First-principles data

[mBEEF] cubic Rb2TiF6 (No. 225), substitutional O impurity at the F site, 1/24 substitution: net spin moment of the cell = 1 μB, largest spin moment on one atom = 0.784 μB